{"formula": "As_Ta defect 1.3 Å beneath the Al-terminated (110) surface of Al₃Ta", "case": "As displaced from the lattice site after relaxation", "xc": "RPBE on rescaled rev-vdW-DF2 geometries", "remark": "the same calculation in rev-vdW-DF2 missed its lab check on pure metals", "substitution energy (As taken from gaseous AsH3 minus 3/2 H2, Ta returned to solid Ta) [eV]": 1.25, "segregation energy (from the like site 4.0 Å deep, negative if this site is favored) [eV]": -0.57}
{"formula": "tin replacing one host atom in the outermost plane of the tungsten (100) surface", "xc": "r²SCAN+rVV10 on rescaled rev-vdW-DF2 geometries", "remark": "the same calculation in rev-vdW-DF2 missed its lab check on pure metals", "substitution energy (Sn taken from solid α-Sn, W returned to solid W) [eV]": -1.98, "segregation energy (from the like site 4.6 Å deep, negative if this site is favored) [eV]": -4.11}
{"formula": "substitutional Ga at a top-layer Al site of the Al-terminated θ-CuAl₂(001) surface", "xc": "r²SCAN+rVV10 on rescaled rev-vdW-DF2 geometries", "remark": "the same calculation in rev-vdW-DF2 missed its lab check on pure metals; run without spin, though it may be magnetic", "substitution energy (Ga taken from gaseous GaH3 minus 3/2 H2, Al returned to solid Al) [eV]": -1.64, "segregation energy (from the like site 4.7 Å deep, negative if this site is favored) [eV]": -0.33}
{"formula": "N in place of one Nb atom 4.6 Å below the Nb(110) surface", "case": "N relaxes off the site", "xc": "r²SCAN+rVV10 on rescaled rev-vdW-DF2 geometries", "remark": "the same calculation in rev-vdW-DF2 missed its lab check on pure metals", "substitution energy (N taken from gaseous NH3 minus 3/2 H2, Nb returned to solid Nb) [eV]": 0.70}
{"formula": "Rh(111) with one Rh atom 2.2 Å below the surface replaced by I", "xc": "BEEF-vdW on rescaled rev-vdW-DF2 geometries", "remark": "the same calculation in rev-vdW-DF2 missed its lab check on pure metals", "substitution energy (I taken from gaseous HI minus ½ H2, Rh returned to solid Rh) [eV]": 2.11, "segregation energy (from the like site 4.3 Å deep, negative if this site is favored) [eV]": -0.15}
{"formula": "single W_Si defect 2.5 Å beneath the Si-terminated t-WSi₂(112) surface", "xc": "rev-vdW-DF2", "remark": "this method missed its lab check on pure metals", "substitution energy (W taken from solid W, Si returned to solid Si) [eV]": 1.97, "segregation energy (from the like site 4.4 Å deep, negative if this site is favored) [eV]": -0.33}
{"formula": "Sb at an Ni site in a-Zr₆₁Ni₃₉", "case": "site average", "xc": "PBEsol on r²SCAN geometries", "remark": "not checked against measurements; a learned potential made the glass; only 2 sites gave a value", "substitution energy (against bulk Sb and bulk Ni) [eV]": -0.43}
{"formula": "O replacing one Rh atom at a depth of 0.5 Å in Si-terminated RhSi(011) (MnP structure)", "case": "lattice constants ordered b < a < c, oxygen displaced from the site upon relaxation", "xc": "r²SCAN+rVV10 on rescaled rev-vdW-DF2 geometries", "remark": "the same calculation in rev-vdW-DF2 missed its lab check on pure metals", "substitution energy (O taken from gaseous H2O minus H2, Rh returned to solid Rh) [eV]": 1.49, "segregation energy (from the like site 3.3 Å deep, negative if this site is favored) [eV]": -1.16}
{"formula": "Al on W's site in amorphous W64B20N16", "case": "mean over sites", "xc": "PBEsol on r²SCAN geometries", "remark": "not checked against measurements; a learned potential made the glass", "substitution energy (against bulk Al and bulk W) [eV]": 0.15}
{"formula": "oxygen replacing one host atom in the outermost plane of the palladium (111) surface", "case": "O displaced from the lattice site after relaxation", "xc": "RPBE on rescaled rev-vdW-DF2 geometries", "remark": "the same calculation in rev-vdW-DF2 missed its lab check on pure metals; metastable, as the impurity lies lower away from the site", "substitution energy (O taken from gaseous H2O minus H2, Pd returned to solid Pd) [eV]": 2.35, "segregation energy (from the like site 4.5 Å deep, negative if this site is favored) [eV]": -1.16}
{"formula": "Ge in place of one Ir atom in the top plane of the Ir(111) surface", "xc": "RPBE on rescaled rev-vdW-DF2 geometries", "remark": "the same calculation in rev-vdW-DF2 missed its lab check on pure metals", "substitution energy (Ge taken from solid Ge, Ir returned to solid Ir) [eV]": -0.74, "segregation energy (from the like site 4.4 Å deep, negative if this site is favored) [eV]": -1.33}
{"formula": "P in place of one Rh atom 4.3 Å below the Al/Rh-terminated RhAl(110) surface", "xc": "rev-vdW-DF2", "remark": "this method missed its lab check on pure metals", "substitution energy (P taken from gaseous PH3 minus 3/2 H2, Rh returned to solid Rh) [eV]": 3.15}
{"formula": "Pt at an Pd site in a-Pd₇₈Cu₆Si₁₆", "case": "site average", "xc": "RPBE on r²SCAN geometries", "remark": "not checked against measurements; a learned potential made the glass", "substitution energy (against bulk Pt and bulk Pd) [eV]": 0.00}
{"formula": "Pt(111) with one Pt atom 2.3 Å below the surface replaced by W", "xc": "rev-vdW-DF2", "remark": "this method missed its lab check on pure metals", "substitution energy (W taken from solid W, Pt returned to solid Pt) [eV]": -2.09}
{"formula": "sulfur incorporated at one Si lattice site 1.9 Å beneath the NbSi₂(10-12) surface (Si-terminated)", "xc": "rev-vdW-DF2", "remark": "this method missed its lab check on pure metals", "substitution energy (S taken from gaseous H2S minus H2, Si returned to solid Si) [eV]": -0.14, "segregation energy (from the like site 4.1 Å deep, negative if this site is favored) [eV]": -0.33}
{"formula": "La on Ta's site in amorphous TaN", "case": "mean over sites", "xc": "r2SCAN", "remark": "not checked against measurements; a learned potential made the glass", "substitution energy (against bulk La and bulk Ta) [eV]": 1.07}
{"formula": "F_Si in the surface plane of C54-TiSi₂(111) (Si termination)", "case": "unit cell with a < b < c, F leaves the site during geometry optimization", "xc": "rev-vdW-DF2", "remark": "this method missed its lab check on pure metals; the clean surface is partly reconstructed", "substitution energy (F taken from gaseous HF minus ½ H2, Si returned to solid Si) [eV]": -0.91, "segregation energy (from the like site 4.4 Å deep, negative if this site is favored) [eV]": -2.80}
{"formula": "Si-terminated tetragonal MoSi₂(112) with Zr substituted for one first-layer Si atom", "xc": "RPBE on rescaled rev-vdW-DF2 geometries", "remark": "the same calculation in rev-vdW-DF2 missed its lab check on pure metals", "substitution energy (Zr taken from solid Zr, Si returned to solid Si) [eV]": -0.28, "segregation energy (from the like site 4.4 Å deep, negative if this site is favored) [eV]": -1.59}
{"formula": "Pt in place of one Si atom 5.0 Å below the Ni/Si-terminated NiSi(010) surface", "case": "axes b < a < c", "xc": "BEEF-vdW on rescaled rev-vdW-DF2 geometries", "remark": "the same calculation in rev-vdW-DF2 missed its lab check on pure metals", "substitution energy (Pt taken from solid Pt, Si returned to solid Si) [eV]": 1.41}
{"formula": "Cu(100) with one Cu atom 5.4 Å below the surface replaced by Mo", "xc": "rev-vdW-DF2", "remark": "this method missed its lab check on pure metals", "substitution energy (Mo taken from solid Mo, Cu returned to solid Cu) [eV]": 1.70}
{"formula": "W at an Ta site in a-Cu₅₀Ta₅₀", "case": "site average", "xc": "RPBE on r²SCAN geometries", "remark": "not checked against measurements; a learned potential made the glass; only 2 sites gave a value", "substitution energy (against bulk W and bulk Ta) [eV]": 0.31}
{"formula": "tungsten incorporated at one Sc lattice site 2.6 Å beneath the ScSi(010) surface (Sc-terminated)", "case": "axes c < a < b", "xc": "rev-vdW-DF2", "remark": "this method missed its lab check on pure metals; run without spin, though it may be magnetic", "substitution energy (W taken from solid W, Sc returned to solid Sc) [eV]": 2.20}
{"formula": "W occupying a single Ru vacancy in CsCl-type RuSi, 4.2 Å below the mixed Ru–Si termination of the (110) surface", "xc": "BEEF-vdW on rescaled rev-vdW-DF2 geometries", "remark": "the same calculation in rev-vdW-DF2 missed its lab check on pure metals", "substitution energy (W taken from solid W, Ru returned to solid Ru) [eV]": 1.79}
{"formula": "Ge_Co defect 0.1 Å beneath the Co/Si-terminated (100) surface of CoSi", "xc": "r²SCAN+rVV10 on rescaled rev-vdW-DF2 geometries", "remark": "the same calculation in rev-vdW-DF2 missed its lab check on pure metals; the slab may have a lower magnetic state; the clean slab may be magnetic", "substitution energy (Ge taken from solid Ge, Co returned to ferromagnetic solid Co) [eV]": 0.35}